Computed values

crystal & system & functional & remark & Gibbs energy of the fourth intermediate relative to the separated reactants (adduct, 25 °C) [kJ/mol] & Gibbs energy of the fifth transition state relative to the separated reactants (Si-O breaks and H transfer, 25 °C) [kJ/mol] & Gibbs energy of the fifth intermediate relative to the separated reactants (adduct, 25 °C) [kJ/mol] & Gibbs energy of the sixth transition state relative to the separated reactants (Si-N breaks, 25 °C) [kJ/mol] & Gibbs energy of the product complex relative to the separated reactants (25 °C) [kJ/mol] \\
\hline
silicon nitride wet-etch step in which water, aided by H$_3$PO$_4$, cleaves the Si-N bond of the model cluster SiF$_3$-NHSiF$_3$ in aqueous solution & 3 added explicit waters, c(etchant) = 1 mol/L, along the associative path & LC-ωPBE-D3(BJ)/SMD//B3LYP-D4 & this method missed its lab check & -17.2 & 23.3 & 7.7 & 11.9 & -25.2 \\